Calculated properties

| Formula | System | Functional | Remark | Result |
|---|---|---|---|---|
| additional O atom in a-Ti47N33O20 | averaged over structural models, ZPE neglected | PBEsol on rescaled r2SCAN geometries | not checked against measurements; the glass itself settled at a site, which makes this unsure; a cell of the glass isn't fully settled; a most stable site has a host atom moved to another place, and a lower one may have been missed; a learned potential made the glass | solution energy per atom at the energetically most favourable site, relative to spin-triplet O2(g) -4.74 eV |
| monoclinic zirconium dioxide | pair made of a Ti-on-Zr substitution and a vacancy on the O sublattice, charge +1, spin 1/2, on the O site with 3 Zr at a mean 2.09 Å, about C1 symmetry, nucleus: O with 1 Ti at 2.09 Å and 3 Zr at 2.16 to 2.30 Å, 2.09 Å from the atom with the most spin | HSE06 hybrid DFT | - | ¹⁷O hyperfine coupling (A_xx + A_yy + A_zz)/3 2.87 MHz; axial component of the ¹⁷O hyperfine tensor, (A∥ − A_iso)/2 -1.39 MHz; nuclear quadrupole coupling constant of ¹⁷O 1.14 MHz; EFG asymmetry parameter η 0.79; spin density integrated over the atom's Voronoi cell 0.007 electrons; net p-electron spin within the atom's projector augmented-wave sphere -0.005 electrons |